DFT results

| Crystal | System | Functional | Remark | Result |
|---|---|---|---|---|
| CH₃C(CH₃)N* → CH₃C(CH₂)N* + H* on Mo(321) | - | r2SCAN+rVV10//rev-vdW-DF2 | the same calculation in rev-vdW-DF2 missed its lab check | activation energy (E_a) relative to the adsorbed reactant state 0.06 eV |
| reaction acac* → CH3C(CH)O* + CH3CO* on Ru(10-15) | acac: acetylacetonate | optB88-vdW//rev-vdW-DF2 | the same calculation in rev-vdW-DF2 missed its lab check | activation energy (E_a) relative to the adsorbed reactant state 0.71 eV |
| NH(a) → H(a) + N(a) dissociation step on the Rh(211) facet | - | RPBE//rev-vdW-DF2 | - | activation energy (E_a) relative to the adsorbed reactant state 1.09 eV |
| elementary step IrCl(CO)2* → IrCl(CO)* + CO* on Ir(111) in the presence of 3.9 preadsorbed CO per nm² | periodic surface cell of 1.03 square nanometres | RPBE//rev-vdW-DF2 | the barrier may be too high, as the path starts above the reactants' lowest state | activation energy (E_a) relative to the adsorbed reactant state 0.62 eV; reverse barrier height, E_b,rev, from products at infinite separation on the surface 0.80 eV; ΔΔE_TS (covered − clean, each vs. gas phase) 0.76 eV |
| SiHBr* → SiBr* + H* on C49 TiSi₂(021) (Si-terminated, a < c < b setting) | - | RPBE//rev-vdW-DF2 | - | activation energy (E_a) relative to the adsorbed reactant state 0.30 eV |
| BN* dissociation to B* and N* on γ-TiAl(110) with Al termination | - | r2SCAN+rVV10//rev-vdW-DF2 | the same calculation in rev-vdW-DF2 missed its lab check; the slab's lower magnetic state isn't used | activation energy (E_a) relative to the adsorbed reactant state 0.92 eV |